Computed values

3C-SiC (space group F-43m), vacancy of Si next to interstitial H, 3C polytype, charge -1, spin 1, about C3v symmetry, nucleus: Si with 4 C at 1.88 to 1.89 Å, 4.65 Å from the atom with the most spin, mean of 6 alike by HSE06 hybrid DFT (remark: the isotropic part lacks core polarization) → ²⁹Si Fermi contact term -1.42 MHz, A$_{dip}$(²⁹Si) (A∥ = A$_{iso}$ + 2A_dip) -0.43 MHz
elemental silicon-I, vanadium at an interstitial site, charge +1, spin 2, about D2d symmetry, nucleus: Si with 4 Si at 2.33 to 2.35 Å, 4.81 Å from the atom with the most spin, mean of 4 alike by HSE06 hybrid DFT (remark: the ground state is unsure; the isotropic part lacks core polarization) → ²⁹Si Fermi contact term -5.13 MHz, A$_{dip}$(²⁹Si) (A∥ = A$_{iso}$ + 2A_dip) -0.26 MHz
β-trisilicon tetranitride, complex formed by a nitrogen-site vacancy and a silicon-on-nitrogen antisite defect, charge -3, spin 1/2, on the N site with 3 Si at a mean 1.74 Å and the N site with 3 Si at a mean 1.74 Å, about C1 symmetry, nucleus: Si with 3 Si at 2.18 to 2.20 Å, part of the defect, 3.39 Å from the atom with the most spin by HSE06 hybrid DFT (remark: the isotropic part lacks core polarization) → ²⁹Si Fermi contact term 21.6 MHz, A$_{dip}$(²⁹Si) (A∥ = A$_{iso}$ + 2A_dip) 2.57 MHz